PET-MAD-S 1.6 (machine-learned potential) gives MoN (molybdenum mononitride) (#139) (remark: doubtful: it includes the strain energy of another functional's geometry) a relative energy E<sub>rel</sub> vs. the NiAs-type polymorph of 260.0 meV/atom.